formula & system & functional & remark & result \\
\hline
NH2/H-terminated AlN(10-10) (one NH2 on each top-layer Al, one H on each top-layer N) & surface N atom (bonded to 2 H, and to W of the adsorbate; 2.7 Å above the adsorbate-free surface's top heavy atom) beside reacted WF6 (split into F5H2NW (with NH2 from the slab, on N) and F (on Al)), areal coverage of 1.08 per square nanometer & PBEsol ΔSCF on r²SCAN+rVV10 geometries & its lab check passed, but had no case like this; other products may be lower; less sure, as electrons probably drifted into a level that the hole pulls down & N 1s binding energy (referenced to the vacuum level of the adsorbate-free surface, calibrated to one measured line) 402.85 eV; ΔBE(N 1s) vs. the substrate peak 1.91 eV \\
additional manganese atom in the amorphous Si3N4 matrix & charge state +1, averaged over cells & PBEsol on r²SCAN geometries & not checked against measurements; a learned potential made the glass; the guest binds to a flaw of the glass in some cells; a lower path may be missing & barrier to diffuse 10 Å from its lowest-energy site 3.06 eV \\